First-principles data

- CuWO3 (copper tungsten oxide) (space group P-1): r2SCAN formation energy -1.81 eV per atom